Calculated properties

Within ωB97X-D3(BJ), gaseous ScCp⁺ (doublet, cation of: (cyclopentadienyl)scandium) is found to have a shortest Sc-C distance (center to ligand) of 2.322 Å and a longest Sc-C distance (center to ligand) of 2.399 Å.